Calculated properties

Within r2SCAN meta-GGA, an O atom (bonded to 1 In, 1 Ga and 1 Zn; 2.55 Å from the defect) at interstitial H (charge -1; as H on metal; nearest metals Zn at 1.8 Å, Ga at 1.8 Å, Zn at 2.2 Å, Zn at 2.5 Å and Zn at 2.7 Å) in amorphous indium gallium zinc oxide with an atomic ratio of In:Ga:Zn = 1:1:4 (remark: not checked against measurements; a learned potential made the glass; usually not the lowest form at this charge; without the cell's charged background, about 0.2 eV higher per unit of positive charge; with the core hole its sign may differ) is found to have an O 1s XPS binding energy shift (initial-state approximation) referenced to the mean of all O sites in the defect-free film of -0.27 eV and an O 1s binding energy shift in the initial-state approximation, relative to the same atom without the defect of -0.15 eV.
Within PBEsol ΔSCF on r2SCAN+rVV10 geometries, a C atom (in C10H10O3Sc; bonded to H, 2 C and Sc; C-C 1.41 to 1.42 Å, C-Sc 2.45 Å; one of 5 alike) of the adsorbed product of the step O-Sc(C5H5)2* + O3 → O-Sc(C5H5)(C5H5O3)* (earlier: ScCp3 binds at O-H and loses Cp as CpH) on (101)-oriented α-cristobalite SiO<sub>2</sub> with a single-silanol surface concentration of 4.9 × 10¹⁴ cm⁻² (at a coverage of 0.61/nm²) (remark: not checked against measurements; the product may have lower forms) is found to have a core-level C 1s binding-energy shift (relative to C bonded to H, 2 C and Sc in gaseous ScCp3) of 0.10 eV.
The band of the O-H stretch of hydrogen-bonded OH bonded to two Hf (the higher in wavenumber of 2 such; one mode per cell) at the reacting site before the step O-H* + O-MoO2Cl* → (O)2MoO2* + HCl (earlier: MoO2Cl2 binds at O-H and loses Cl as HCl) on (-111) facet of monoclinic HfO<sub>2</sub> hydroxylated to 2.3 terminal and 2.3 bridging OH sites per nm² (1.3 nm² surface cell) was studied in r2SCAN+rVV10 (remark: such values missed their lab check in r2SCAN+rVV10; other bonds also changed, which the equation doesn't show; rough for a hydrogen-bonded group), where its Morse-corrected vibrational frequency equals 3468 cm⁻¹.
Within r2SCAN meta-GGA, an O atom (bonded to 2 In and 1 Ga; 2.72 Å from the defect) at interstitial H (charge -1; as H on metal; nearest metals Ga at 1.6 Å, In at 2.1 Å, In at 2.6 Å, In at 3.2 Å and In at 3.5 Å) in amorphous In-Ga oxide (In:Ga = 2:1) (remark: such values missed their lab check; a learned potential made the glass; usually not the lowest form at this charge) is found to have a ¹⁷O quadrupolar coupling constant C_Q of 5.23 MHz and an EFG asymmetry parameter η of 0.08.
The Pt<sub>Si</sub> defect in 3C-SiC (3C polytype, charge -1, spin 3/2, about Td symmetry, nucleus: Pt with 4 C at 2.07 Å, part of the defect and with the most spin) was studied in PBEsol on HSE06 geometries (remark: transition-metal guests' couplings missed their lab check; much of the isotropic part may be the PAW potential's error; the orbital term is left out, and may be large), where its A<sub>iso</sub>(¹⁹⁵Pt) equals -192 MHz.
Interstitial Cu in Zn4SeS3 (P-43m) (an ordered alloy) was studied in DD-RSH-CAM (remark: a lower state may be missing; this method missed its lab check), where its q<sub>min</sub> (lowest stable charge state) equals 0.00 e.
The reaction Ge-Se + HCl → Ge-Cl + H-Se of one molecule with one Ge-Se bond in GeSe<sub>2</sub> in non-crystalline form (site-averaged over 3 representative bonds) was studied in rev-vdW-DF2 on r2SCAN+rVV10 geometries (remark: the same calculation in r2SCAN+rVV10 missed its lab check on reaction energies; a learned potential made the glass), where its energy of the product minus that of the free molecule plus the empty glass equals 0.30 eV.
Al(iPr-amd)I2 adsorbed on Al/Cu-terminated η2-CuAl(001) (axes b < c < a) (iPr-amd: N,N'-diisopropylacetamidinate) was studied in r2SCAN+rVV10//rev-vdW-DF2 (remark: the same calculation in rev-vdW-DF2 missed its lab check; some starts fell apart, so it may be short-lived), where its adsorbate binding energy (negative = attractive) equals -2.07 eV and its energy of formation from Al(s), CH<sub>4</sub>(g), NH<sub>3</sub>(g), HI(g) and H<sub>2</sub>(g) equals 1.90 eV.
An O atom (bonded to 1 In and 2 Ga; to 2 In and 2 Ga without the defect; 3.22 Å from the defect) at an O vacancy with one H 2.7 Å away (charge -1; as H on metal; the missing O was bonded to 2 In and 1 Ga; the metals nearest to the vacant site are In at 1.5 Å, Ga at 1.7 Å, In at 2.9 Å, Zn at 3.2 Å and In at 3.3 Å) in amorphous In-Ga-Zn oxide (In:Ga:Zn = 3:1:1) was studied in r2SCAN meta-GGA (remark: such values missed their lab check; a learned potential made the glass; metals trap two of the electrons, and in HSE06 such forms are almost never as stable as charge +1; includes a lasting rearrangement of the glass), where its ¹⁷O quadrupolar coupling constant C_Q equals 4.84 MHz and its EFG asymmetry parameter η equals 0.25.
Within binary-encounter-Bethe (BEB) theory on Hartree-Fock orbitals with an ωB97M-V threshold, gaseous Zn(SMe)2 (name: bis(methanethiolato)zinc) (remark: this method missed its lab check) is found to have a maximum total ionisation cross section by electron impact of 16.1 Å².
Within r2SCAN+rVV10 on rescaled r2SCAN geometries, interstitial P in TaN (P-62m) (most stable site, P taken from PH3 with release of H2) (remark: not checked against measurements; the small cell strains the interstitial, raising its energy) is found to have a solution energy without ZPE correction of 4.69 eV and a ΔE<sub>sol</sub> (with r2SCAN ZPE correction) of 4.54 eV.
Within transition-state theory on r2SCAN+rVV10, the reaction Si-O + H2O → Si-OH + H-O of one molecule with one Si-O bond in TiSi<sub>2</sub>O<sub>6</sub> in non-crystalline form (for cleavage of an individual 1.66 Å Si–O bond chosen for a low-lying transition state, target Si bearing 4 O, departing O shared by 1 Si and 1 Ti, bridging angle 142°) (remark: not checked against measurements; a learned potential made the glass; other bonds change too; may be several orders of magnitude too high; the search is unsure in glasses with a metal; rough, as the saddle's unstable mode wasn't resolved; no tunnelling or back reaction) is found to have a log₁₀ of the elementary-step rate constant in s⁻¹ once the molecule has reached the bond, at 25 °C of 7.0.
Within HSE06 ΔSCF on r2SCAN+rVV10 geometries, a C atom (bonded to 3 H and C; C-C 1.49 Å) of intact adsorbed acetylacetone (enol) on bare (010) β-Ga<sub>2</sub>O<sub>3</sub> (at a coverage of 0.73/nm²) (remark: its lab check passed, but had no case like this; the surface is metastable, as it has a lower form; at best metastable, as a reacted form is lower; a bond of the surface opens) is found to have a C 1s core-level binding energy (CLBE, from the surface's pre-adsorption vacuum level, aligned to one measured peak) of 290.89 eV.
Ge<sub>Al</sub>-C<sub>N</sub> in 2H-AlN (charge -2, atom: Al with 3 N at 1.91 to 1.92 Å and 1 C at 1.92 Å, 1.9 Å from the defect) was studied in HSE06 ΔSCF on r2SCAN geometries (remark: such values missed their lab check, which had only other elements), where its binding-energy shift of the Al 2p photoemission peak from its position in the defect-free material equals -1.39 eV.
The band of the Al-O stretch of OH bonded to two Al (3 modes per cell) at the reacting site after the step O-H* + HfI4 → O-HfI3* + HI on hydroxyl-covered (0001) face of alpha-Al<sub>2</sub>O<sub>3</sub> with 15.3 bridged OH groups/nm² (1.4 nm² surface cell) was studied in DFT (PBEsol) (remark: not checked against measurements; the product may have lower forms; less sure, as it couples to atoms that were held), where its I<sub>IR</sub> per cell (E ⊥ surface) equals 21 km/mol.
An O atom (neighbours Ga at 1.78 Å (which has 4 O), In at 2.05 Å (5 O), In at 2.18 Å (6 O)) in amorphous indium gallium zinc oxide with an atomic ratio of In:Ga:Zn = 2:3:1 (quenched sample no. 5, free of defects) was studied in LAK ΔSCF on r2SCAN geometries (remark: not checked against measurements; a learned potential made the glass), where its core-electron binding energy shift ΔCEBE of O 1s from the O mean in the defect-free film equals -0.16 eV.
Within r2SCAN-D4/SMD//B3LYP-D4, the aqueous cleavage of the Si-Si bond of SiF3-Si(GeH3)3 (a cluster model of SiGe) by OH⁻ (3 further explicit waters, etchant at 1 mol/L, associative path) (remark: this method missed its lab check; the change with temperature is unreliable) is found to have a log10(k<sub>Eyring</sub>/s⁻¹) per bond at 80 °C with 1 mol/L etchant of 5.0.
SnO<sub>2</sub> (tetragonal, P42/mnm) with 1.04% Br occupancy of the O site (5.7×10²⁰ cm⁻³) (periodic neutral dopants on C<sub>2v</sub> sites, pristine r2SCAN cell, no SOC) was studied in r2SCAN meta-GGA (remark: not checked against measurements; another form is close in energy, and other methods may prefer it), where its zone-folding-corrected Fermi velocity ratio v<sub>F</sub>(doped)/v<sub>F</sub>(undoped band) equals 0.99, its Fermi-surface spectral weight of the unfolded band equals 97 %, its Br contribution to the band at the Fermi level equals 0.7 % and its percentage contribution of the replaced atom to the undoped band at the Fermi level equals 0.5 %.
A C atom (in CH3; bonded to 3 H, and to Ti of the surface; one of 2 alike) of the adsorbed product of the step AlMe2* → AlMe* + Me* (earlier: AlMe3 monomer dissociates at its bond to Me) on bare, unpassivated (101) surface of the anatase polymorph of TiO<sub>2</sub> (at a coverage of 0.86/nm²) was studied in PBEsol ΔSCF on r2SCAN+rVV10 geometries (remark: its lab check passed, but had no case like this; the product may have lower forms), where its C 1s core-level binding energy (CLBE, from the surface's pre-adsorption vacuum level, aligned to one measured peak) equals 287.98 eV.
the reaction RuH2(PF3)* → RuH2* + PF3* on Al/Ru-terminated RuAl(110) was studied in harmonic transition-state theory on optB88-vdW//rev-vdW-DF2 (remark: the same calculation in rev-vdW-DF2 missed its lab check on barriers; a ligand is bound by another atom than usual; the saddle has no imaginary mode on a rigid slab), where its log10 of the forward rate constant in s⁻¹ at 200 °C equals 11.9, its log10 of the forward rate constant in s⁻¹ at 300 °C equals 12.1 and its log10 of the forward rate constant in s⁻¹ at 400 °C equals 12.2.
the wet-etch step in which aqueous OH⁻ and N(CH<sub>3</sub>)<sub>4</sub>⁺ together break the Ge-Si bond of the SiGe model Ge(SiH<sub>3</sub>)<sub>3</sub>-SiH<sub>3</sub> (explicit solvation by 3 extra waters, 1 molar etchant in preassociated form, direct channel, not via an adduct) was studied in ωB97M-V/SMD//B3LYP-D4 (remark: this method missed its lab check), where its electronic energy ΔE of the prereaction complex referenced to the free reactants equals -28.4 kJ mol⁻¹, its ΔE<sub>TS1</sub> for Ge–O bond formation and Ge–Si bond cleavage vs. separated reactants equals 55.7 kJ mol⁻¹, its ΔE<sub>elec</sub> of the intermediate (bond ruptured, new substituent on the central atom) relative to infinitely separated reactants equals 54.7 kJ mol⁻¹, its electronic energy ΔE of the second TS (transfer of H) measured from the separated reactants equals 75.0 kJ mol⁻¹ and its ΔE<sub>elec</sub> of the product complex vs. separated reactants equals -11.5 kJ mol⁻¹.
(001)-oriented polar orthorhombic Hf<sub>0.5</sub>Zr<sub>0.5</sub>O<sub>2</sub> (space group Pca2_1) between short-circuited (110)-oriented molybdenum electrodes (8 cation planes thick, ordered alloy, bcc Mo strained to fit the film, abrupt single-domain model, polarization counted from cubic fluorite, with Ta in place of all the outermost cations and 1/2 O added for each outermost cation at its top interface, polarized toward the top interface) was studied in TASK on r2SCAN+rVV10 geometries (remark: not checked against measurements), where its Φ<sub>n</sub>(top interface) − Φ<sub>n</sub>(stoichiometric top interface) equals -0.13 eV.
the gas-phase insertion WOCl4 + GeH2 → WO(GeH2Cl)Cl3 was studied in ωB97X-D3(BJ), where its internuclear separation of the reacting W–Cl bond in the first reactant equals 2.28 Å, its Mayer bond order of the reacting W-Cl bond in the first reactant equals 1.10 and its Hirshfeld atomic charge on tungsten in reactant 1 equals 0.69 e.
S hopping between interstitial positions in wurtzite BeO (P6<sub>3</sub>mc) (path: the lowest for long-range travel, charge -2) was studied in r2SCAN meta-GGA (remark: a rival form or path lies close; not checked against measurements), where its E<sub>m</sub>(ΔV/V<sub>0</sub> = -1.5%, hydrostatic strain) equals 3.699 eV, its E<sub>m</sub>(ΔV/V<sub>0</sub> = +1.5%, hydrostatic strain) equals 3.583 eV, its E<sub>m</sub> at -2% biaxial (001) in-plane strain equals 4.089 eV, its lowest migration barrier over all orientations with uniaxial stress along [100] giving -1% strain equals 3.571 eV and its lowest migration barrier over all orientations with uniaxial stress along [100] giving +1% strain equals 3.408 eV.
An O atom (bonded to 3 Ga at 1.83 to 2.05 Å) in amorphous Ga-Zn oxide (Ga:Zn = 5:1) (defect-free, quenched sample 6) was studied in r2SCAN with semicore states (remark: such values missed their lab check; a learned potential made the glass), where its ¹⁷O quadrupolar coupling constant C_Q equals 5.83 MHz.
O-deficient, Ho-doped monoclinic HfO<sub>2</sub> (P21/c), 12.5% of cation sites holding Ho and 3.12% of O sites empty for charge neutrality (fully relaxed, single Hf<sub>28</sub>Ho<sub>4</sub>O<sub>62</sub> SQS) was studied in r2SCAN+rVV10 (remark: not checked against measurements), where its K<sub>VRH</sub> equals 192 GPa and its isotropic aggregate shear modulus, (G<sub>V</sub> + G<sub>R</sub>)/2 equals 93 GPa.
Ag on Mg's site in MgO (Fm-3m) (net spin 2 μB at charge +1 and 1 μB at charge 0) was studied in DD-r2SCAN + one-dimensional multiphonon theory with HSE06 coupling (remark: other routes probably dominate; depends on where the coupling is taken; such values missed their lab check badly, and real capture can be far faster), where its direct multiphonon-emission cross section for valence-band hole capture at 300 K, q = 0 equals 2.2e-22 cm².
the reaction CO2* → CO* + O* on Ir(211) precovered with 9.1 CO per nm² (1.09 nm² cell) was studied in RPBE//rev-vdW-DF2 (remark: it binds differently on the clean surface), where its difference in gas-referenced transition-state energy between the covered and clean surfaces (covered − clean) equals 1.71 eV.
H interstitial in the interfacial region of amorphous Al<sub>2</sub>O<sub>3</sub> on the (-201) surface of β-Ga<sub>2</sub>O<sub>3</sub> (4.2 Å from interface 2 in a-Al<sub>2</sub>O<sub>3</sub>, bonded to 1 O for q = +1 and to 2 Al for q = -1) was studied in r2SCAN meta-GGA (remark: one site in one model; a metastable level in HSE06; its depth differs with its charge; the same calculation in HSE06 missed its lab check), where its (0/-1) charge transition level above the VBM of β-Ga<sub>2</sub>O<sub>3</sub> equals 2.64 eV.
Within RPBE, substitutional Mn on a Si site at the C54 TiSi<sub>2</sub>(001)/Ta-terminated WC-type TaN(0001) coincidence interface (1 solute per 1.38 nm², 7:19 surface-cell coincidence, twist 4.2°, TaN strain -1.2% and -1.8%, axes set so that a < b < c) (remark: the same calculation in r2SCAN missed its lab check; an idealized interface, with no sites tried inside the TaN; may depend strongly on the coverage; the conductor would break within itself first) is found to have a Rice-Wang change in cleavage work per impurity atom (negative when embrittling), impurity left on the TaN side of the cleaved interface of 1.00 eV.
Within rev-vdW-DF2, an adsorbed molybdenum cluster of 3 atoms on clean monoclinic ZrO<sub>2</sub>(-111) (minimum-energy configuration found, non-reacted with the surface) (remark: the same calculation in r2SCAN+rVV10 missed its lab check; a much lower form may have been missed; the flat form isn't level) is found to have an energy per atom relative to the bulk metal of 2.76 eV and an E<sub>b</sub>/n relative to isolated gas-phase atoms (positive = bound) of 3.99 eV.
Within DFT (PBEsol), the band of the bend of CH bonded to two C (mixed with the C-C stretch of CH bonded to two C; the highest in wavenumber of 9 such; one mode per cell) at the reacting site after the step Si-H* + SiPh(OMe)3 → Si-SiPh(OMe)2* + MeOH on H–Si(100)(2×1) with one Si–H bond per dimer atom (1.2 nm² surface cell) (remark: not checked against measurements; the product may have lower forms) is found to have an I<sub>IR</sub> per cell (E ⊥ surface) of 0.2 km/mol.